First-principles data

ωB97X-V run on transition structure for formation of WH2Br3 and SiH3Br via gas-phase ligand exchange of WHBr4 with SiH4, doublet pathway finished: breaking W–Br bond length = 2.64 Å, Mayer bond order (MBO) of the W–Br bond being broken = 0.59, breaking Si–H bond length = 1.83 Å, Mayer bond order (MBO) of the Si–H bond being broken = 0.30, forming W–H bond length = 1.73 Å, MBO(W···H) for the bond being formed = 0.61
ωB97X-D3(BJ) run on protonolysis reaction WBr3I2(g) + HI(g) → WBr2I3(g) + HBr(g) finished: d(W-Br) for the reacting bond of reactant 1 = 2.35 Å, first-reactant Mayer bond order for the W–Br bond that undergoes reaction = 1.23, Hirshfeld charge of W in the first reactant = 0.32 e, length of the hydrogen–iodine bond that reacts in the second reactant = 1.61 Å, Mayer bond order of the reacting H-I bond in the second reactant = 0.99
ωB97X-D3(BJ) run on the transition state of the gas-phase ligand exchange WBr5 + SiCl4 → WBr4Cl + SiBrCl3, doublet path finished: breaking W–Br bond length = 2.60 Å, Mayer bond order (MBO) of the W–Br bond being broken = 0.61, breaking Si–Cl bond length = 2.31 Å, Mayer bond order (MBO) of the Si–Cl bond being broken = 0.71, forming W–Cl bond length = 2.49 Å, MBO(W···Cl) for the bond being formed = 0.57